* tetragonal LuReN2 [I-42d]: r2SCAN formation energy per atom -0.5 eV per atom
* YBi [P-6m2]: r2SCAN formation energy per atom -0.9 eV per atom; vs measured: YBi (NaCl type, Fm-3m): formation enthalpy -0.954 eV/atom
* orthorhombic Li3SnGe2 [Cmmm]: rev-vdW-DF2 formation energy per atom -0.3 eV per atom
* orthorhombic NaPbBiSe3 [Imm2]: r2SCAN+rVV10 formation energy per atom -0.8 eV per atom
* hexagonal Mg3N2 [P63/mmc]: r2SCAN formation energy per atom -0.9 eV per atom; vs measured: Mg3N2 (Ia-3): formation enthalpy -461.2 kJ/mol (298 K)
* Ti2PTe2 [R-3m]: r2SCAN+rVV10 formation energy per atom -1.0 eV per atom
* GeBrCl2 [Pnma], no spin: r2SCAN+rVV10 formation energy per atom -0.7 eV per atom
* monoclinic Zn2Si2SbAs3 [C2]: r2SCAN formation energy per atom -0.2 eV per atom
* GaAlSi2Se2 [P-3m1]: r2SCAN+D4 formation energy per atom -0.5 eV per atom
* tetragonal Cu2ZnSiSe4 [I-4]: r2SCAN formation energy per atom -0.5 eV per atom
* hexagonal RuAl2 [P63/mmc]: HSE06+D3 formation energy per atom -0.3 eV per atom
* triclinic ZrTiNb2O6N2 [P-1]: r2SCAN formation energy per atom -2.7 eV per atom